{"formula": "Sn2CuNiPd4", "sg": "Pmmm, orthorhombic", "case": "V_Sn[0] center, periodic cell with 32 atoms", "xc": "hybrid DFT (HSE06)", "electronic DOS in a window of about ±0.4 eV centered on the Fermi energy [states/eV per atom]": 0.236}
{"formula": "Ti5HfN6", "sg": "P4/mmm, tetragonal", "case": "S_N center (site 3 of 4), 1 of 24 replaced", "xc": "DFT (r2SCAN)", "electronic DOS in a window of about ±0.4 eV centered on the Fermi energy [states/eV per atom]": 0.406}
{"formula": "Ge7Si4C3", "sg": "Cm, monoclinic", "xc": "GFN1-xTB (tight binding)", "electronic DOS in a window of about ±0.4 eV centered on the Fermi energy [states/eV per atom]": 0.137}
{"formula": "LaFeSi2", "sg": "P21/m", "xc": "DFT (PBEsol)", "electronic DOS in a window of about ±0.4 eV centered on the Fermi energy [states/eV per atom]": 0.578}
{"formula": "YMnB4", "sg": "Pbam", "xc": "DFT (PBEsol)", "electronic DOS in a window of about ±0.4 eV centered on the Fermi energy [states/eV per atom]": 0.316, "spin polarization P close to the Fermi level [%]": 4.66, "largest on-site spin moment [Bohr magnetons]": 0.923}
{"formula": "La2Ni3RhGe4", "sg": "C222", "case": "Bi substituting for Ge (site 1 of 3), 1 in 12", "xc": "r²SCAN+SOC", "electronic DOS in a window of about ±0.4 eV centered on the Fermi energy [states/eV per atom]": 0.614}
{"formula": "PdMg3Ca2", "sg": "R-3m, rhombohedral", "case": "Zn_Mg center, with 16.7% zinc", "xc": "DFT (r2SCAN)", "electronic DOS in a window of about ±0.4 eV centered on the Fermi energy [states/eV per atom]": 0.574}
{"formula": "W2Ru3Ir3", "sg": "P-6m2", "case": "neutral W-on-Ru antisite, 24-atom cell", "xc": "DFT-LDA", "electronic DOS in a window of about ±0.4 eV centered on the Fermi energy [states/eV per atom]": 0.645}